| Crystal | Space group | Case | Theory | Remark | Formation energy per atom [eV/atom] | observed |
|---|---|---|---|---|---|---|
| ordered Ta$_{2.5}$Nb$_{2.5}$Ru | P2/m | periodic 1/1 multilayer | PBEsol | - | -0.2 | - |
| Ti2Pb | Cmcm | - | HSE06 | doubtful: it includes the strain energy of another functional's geometry | -0.1 | - |
| CuRuAl$_{2}$ | P4/mmm | periodic 4/4 multilayer | r2SCAN | - | -0.5 | - |
| galena (PbS) | - | - | r2SCAN | - | -0.7 | formation enthalpy = -100.4 kJ/mol (298 K) |
| Zr2Mn2GaGeC2 | P3m1 | 2 + 2 superlattice | r2SCAN | doubtful | -0.4 | - |
| ordered GaP$_{0.5}$Sb$_{0.25}$As$_{0.25}$ | Cm | periodic 1/1 multilayer | PBEsol | - | -0.2 | - |
| ScGaNb$_{2}$O$_{8}$ | P2 | periodic 1/1 multilayer | LDA | doubtful: it includes the strain energy of another functional's geometry | -3.2 | - |
| ordered LaYMgAl$_{0.5}$Ga$_{0.5}$ | P4mm | periodic 1/1 multilayer | PBEsol | - | -0.3 | - |
| SrPtSn2Ge | I4mm | - | PBEsol | - | -0.7 | - |
| ordered HfTa$_{0.5}$Nb$_{0.5}$Si | Pma2 | periodic 1/1 multilayer | HSE06 | doubtful: it includes the strain energy of another functional's geometry | -0.7 | - |
| LaTaO$_{4}$ | P2/c | - | SevenNet-0 (machine-learned potential) | - | -3.3 | - |
| TaNb$_{2}$Si$_{2}$ | P4/mbm | - | r2SCAN | - | -0.7 | - |